* Ru5Si3 (P63/mcm): r2SCAN meta-GGA cell parameter a 6.847 Å, length of lattice vector c 5.186 Å
* copper(I) tetracyanoborate (CuBC4N4) (P-43m), Cl atom occupying a Cu lattice site, substituted fraction x = 1/4: r2SCAN meta-GGA cell parameter a 5.478 Å, avg. dopant–NN distance (4 neighbors) 2.454 Å, lattice volume change on a per-atom basis 5.244 %
* MnPt2Se6 (C2/m): r2SCAN+rVV10 cell parameter a 15.68 Å, unit cell dimension b 3.651 Å, length of lattice vector c 7.213 Å, density 7.574 g cm⁻³, mean NN distance 2.495 Å, β (conventional cell) 102.6 degrees
* NbPt2 (Immm), Ga substituting for Pt, 1 in 18: r2SCAN meta-GGA cell parameter a 2.812 Å, unit cell dimension b 3.979 Å, length of lattice vector c 8.490 Å, avg. dopant–NN distance (12 neighbors) 2.824 Å, lattice volume change on a per-atom basis 0.089 %
* Hg11BiTe12 (C2): DFT (PBEsol) cell parameter a 15.33 Å, unit cell dimension b 8.881 Å, length of lattice vector c 10.46 Å
* Y3Fe2Ge7 (P2/m): r2SCAN meta-GGA cell parameter a 4.181 Å, unit cell dimension b 4.207 Å, length of lattice vector c 12.65 Å
* MnAu7 (C2/m): DFT (PBEsol) cell parameter a 5.751 Å, unit cell dimension b 5.750 Å, length of lattice vector c 8.571 Å
* L21 Co2FeSi, Mg atom occupying a Fe lattice site, substituted fraction x = 1/8: DFT (PBEsol) cell parameter a 5.563 Å, avg. dopant–NN distance (8 neighbors) 2.466 Å, lattice volume change on a per-atom basis 0.829 %
* Zr6CoSn2 (P-62m), Sc atom occupying a Zr lattice site (13-fold site), substituted fraction x = 1/18: r2SCAN meta-GGA cell parameter a 7.984 Å, length of lattice vector c 3.492 Å, avg. dopant–NN distance (13 neighbors) 3.234 Å, lattice volume change on a per-atom basis 0.111 %
* ordered Sn0.0625Ge0.375Si0.5625 (Pm), Ga atom occupying a Si lattice site (site 1 of 9), substituted fraction x = 1/18: r2SCAN meta-GGA cell parameter a 6.820 Å, unit cell dimension b 3.937 Å, length of lattice vector c 13.08 Å, avg. dopant–NN distance (4 neighbors) 2.408 Å, lattice volume change on a per-atom basis 0.276 %
* CaZn2O3 (P3m1): r2SCAN meta-GGA cell parameter a 3.371 Å, length of lattice vector c 8.315 Å
* AgInSe2 (R-3m), C substituting for Se, 12.5% C: r2SCAN meta-GGA cell parameter a 3.901 Å, length of lattice vector c 19.93 Å, avg. dopant–NN distance (6 neighbors) 2.641 Å, lattice volume change on a per-atom basis -2.799 %